First-principles data

crystal & case & method & silicon–boron separation along the bond to the leaving group [Å] & modulus of the imaginary frequency ωi [cm^-1] \\
\hline
first transition state in the aqueous cleavage of the Si-B bond of SiH2(OH)-BH3⁻ (a cluster model of boron-doped silicon) by OH⁻ with N(CH3)4⁺ & 3 further explicit waters, etchant at 1 mol/L, its parts already together, direct path with no adduct; at this point: H transfer & B3LYP-D4/C-PCM & 2.028 & 162 \\